First-principles data

Calculations on barium cuprate (BaCuO2) in #63 with DFT-PBEsol yield a bandwidth W of the frontier d manifold of 0.93 eV, a dominant hopping parameter t for the frontier d bands of 0.083 eV and an on-site energy spread within the frontier d manifold of 0.00 eV. With DFT (r2SCAN), we obtain for elpasolite K2NaNiF6 (bands: r2scan) a bandwidth W of the frontier d manifold of 0.33 eV, a dominant hopping parameter t for the frontier d bands of 0.031 eV and an on-site energy spread within the frontier d manifold of 0.00 eV. Calculations on AlCrO3 in #148 with DFT-PBEsol yield a bandwidth W of the frontier d manifold of 1.41 eV, a dominant hopping parameter t for the frontier d bands of 0.394 eV and an on-site energy spread within the frontier d manifold of 0.09 eV. With DFT-PBEsol, we obtain for vanadium dioxide (VO2) in #29 a bandwidth W of the frontier d manifold of 2.19 eV, a dominant hopping parameter t for the frontier d bands of 0.329 eV and an on-site energy spread within the frontier d manifold of 0.47 eV. Calculations on β-titanium tribromide (bands: r2scan) with DFT (r2SCAN) yield a bandwidth W of the frontier d manifold of 3.48 eV, a dominant hopping parameter t for the frontier d bands of 0.598 eV, a dimensionality of the strong-hopping network of 1 and an on-site energy spread within the frontier d manifold of 1.54 eV. Calculations on Ba2CuZrO5 in #123 with DFT-PBEsol yield a bandwidth W of the frontier d manifold of 1.10 eV, a dominant hopping parameter t for the frontier d bands of 0.124 eV and an on-site energy spread within the frontier d manifold of 0.00 eV. With DFT (r2SCAN), we obtain for CuMoCl4 in #63 (bands: r2scan) a bandwidth W of the frontier d manifold of 1.53 eV, a dominant hopping parameter t for the frontier d bands of 0.203 eV, a dimensionality of the strong-hopping network of 1 and an on-site energy spread within the frontier d manifold of 0.42 eV. Calculations on α-Sr2VO4 in #139 with DFT-PBEsol yield a bandwidth W of the frontier d manifold of 2.28 eV, a dominant hopping parameter t for the frontier d bands of 0.262 eV and an on-site energy spread within the frontier d manifold of 0.13 eV. With DFT (r2SCAN), we obtain for Ca3Fe2O5Br2 in #139 (bands: r2scan) a bandwidth W of the frontier d manifold of 5.52 eV, a dominant hopping parameter t for the frontier d bands of 0.686 eV and an on-site energy spread within the frontier d manifold of 2.59 eV. Calculations on NaMn(SO4)F in #15 with DFT-PBEsol yield a bandwidth W of the frontier d manifold of 1.88 eV, a dominant hopping parameter t for the frontier d bands of 0.247 eV and an on-site energy spread within the frontier d manifold of 1.12 eV. Calculations on MgVO2 in R-3m with DFT-PBEsol yield a bandwidth W of the frontier d manifold of 3.00 eV, a dominant hopping parameter t for the frontier d bands of 0.512 eV and an on-site energy spread within the frontier d manifold of 0.01 eV. With DFT (r2SCAN), we obtain for BaCoO2 in #152 (bands: r2scan) a bandwidth W of the frontier d manifold of 2.39 eV, a dominant hopping parameter t for the frontier d bands of 0.400 eV and an on-site energy spread within the frontier d manifold of 0.99 eV. With DFT (r2SCAN), we obtain for RaVHO2 in Cmcm (bands: r2scan) a bandwidth W of the frontier d manifold of 3.41 eV, a dominant hopping parameter t for the frontier d bands of 0.783 eV and an on-site energy spread within the frontier d manifold of 0.77 eV. With DFT (r2SCAN), we obtain for MgNi2(BO3)2 in Pnnm (bands: r2scan) a bandwidth W of the frontier d manifold of 1.13 eV, a dominant hopping parameter t for the frontier d bands of 0.176 eV and an on-site energy spread within the frontier d manifold of 0.11 eV. With DFT (r2SCAN), we obtain for Ruddlesden-Popper Sr3Fe2O6 (bands: r2scan) a bandwidth W of the frontier d manifold of 5.00 eV, a dominant hopping parameter t for the frontier d bands of 0.506 eV and an on-site energy spread within the frontier d manifold of 2.27 eV. With DFT (r2SCAN), we obtain for K2LiCrF6 in #123 (bands: r2scan) a bandwidth W of the frontier d manifold of 0.54 eV, a dominant hopping parameter t for the frontier d bands of 0.128 eV and an on-site energy spread within the frontier d manifold of 0.14 eV. Calculations on Cs4Rb3Fe2F11 in I4/mmm (bands: r2scan) with DFT (r2SCAN) yield a bandwidth W of the frontier d manifold of 3.48 eV, a dominant hopping parameter t for the frontier d bands of 0.270 eV and an on-site energy spread within the frontier d manifold of 2.48 eV. Calculations on copper(II) fluoride (CuF2) in #60 with DFT-PBEsol yield a bandwidth W of the frontier d manifold of 2.74 eV, a dominant hopping parameter t for the frontier d bands of 0.320 eV, a dimensionality of the strong-hopping network of 3 and an on-site energy spread within the frontier d manifold of 1.25 eV. With DFT (r2SCAN), we obtain for CsTiBr4 in #63 (bands: r2scan) a bandwidth W of the frontier d manifold of 0.94 eV, a dominant hopping parameter t for the frontier d bands of 0.121 eV and an on-site energy spread within the frontier d manifold of 0.20 eV. With DFT (r2SCAN), we obtain for Co2O(SO4) in #141 (bands: r2scan) a bandwidth W of the frontier d manifold of 3.57 eV, a dominant hopping parameter t for the frontier d bands of 0.361 eV and an on-site energy spread within the frontier d manifold of 1.89 eV. With DFT-PBEsol, we obtain for Ca2VO4 in Cmce a bandwidth W of the frontier d manifold of 2.07 eV, a dominant hopping parameter t for the frontier d bands of 0.316 eV, a dimensionality of the strong-hopping network of 2 and an on-site energy spread within the frontier d manifold of 0.19 eV. With DFT (r2SCAN), we obtain for molybdenum trifluoride (MoF3) in #193 (bands: r2scan) a bandwidth W of the frontier d manifold of 1.66 eV, a dominant hopping parameter t for the frontier d bands of 0.388 eV and an on-site energy spread within the frontier d manifold of 0.06 eV. With DFT (r2SCAN), we obtain for VSiO3 in #148 (bands: r2scan) a bandwidth W of the frontier d manifold of 2.47 eV, a dominant hopping parameter t for the frontier d bands of 0.766 eV and an on-site energy spread within the frontier d manifold of 0.06 eV. With DFT-PBEsol, we obtain for KCuAlF6 in #99 (bands: pbesol) a bandwidth W of the frontier d manifold of 2.96 eV, a dominant hopping parameter t for the frontier d bands of 0.390 eV and an on-site energy spread within the frontier d manifold of 1.04 eV. With DFT (r2SCAN), we obtain for FeCl2 in C2/m (bands: r2scan) a bandwidth W of the frontier d manifold of 2.68 eV, a dominant hopping parameter t for the frontier d bands of 0.172 eV and an on-site energy spread within the frontier d manifold of 1.99 eV. With DFT-PBEsol, we obtain for KCuGaF6 in #113 a bandwidth W of the frontier d manifold of 3.27 eV, a dominant hopping parameter t for the frontier d bands of 0.392 eV and an on-site energy spread within the frontier d manifold of 0.99 eV. Calculations on CoThBr6 in #146 (bands: r2scan) with DFT (r2SCAN) yield a bandwidth W of the frontier d manifold of 1.54 eV, a dominant hopping parameter t for the frontier d bands of 0.030 eV and an on-site energy spread within the frontier d manifold of 1.43 eV. Calculations on TiBr2F in #71 (bands: r2scan) with DFT (r2SCAN) yield a bandwidth W of the frontier d manifold of 1.62 eV, a dominant hopping parameter t for the frontier d bands of 0.207 eV, a dimensionality of the strong-hopping network of 2 and an on-site energy spread within the frontier d manifold of 0.46 eV. With DFT (r2SCAN), we obtain for VBr2 in P-3m1 (bands: r2scan) a bandwidth W of the frontier d manifold of 1.18 eV, a dominant hopping parameter t for the frontier d bands of 0.208 eV and an on-site energy spread within the frontier d manifold of 0.23 eV. Calculations on Cs2CrI4 in #64 with DFT-PBEsol yield a bandwidth W of the frontier d manifold of 2.22 eV, a dominant hopping parameter t for the frontier d bands of 0.315 eV and an on-site energy spread within the frontier d manifold of 0.86 eV. Calculations on CoThI6 in R3 (bands: r2scan) with DFT (r2SCAN) yield a bandwidth W of the frontier d manifold of 1.48 eV, a dominant hopping parameter t for the frontier d bands of 0.044 eV and an on-site energy spread within the frontier d manifold of 1.32 eV. Calculations on cobalt trifluoride (CoF3) in #15 (bands: r2scan) with DFT (r2SCAN) yield a bandwidth W of the frontier d manifold of 4.36 eV, a dominant hopping parameter t for the frontier d bands of 0.426 eV and an on-site energy spread within the frontier d manifold of 2.68 eV.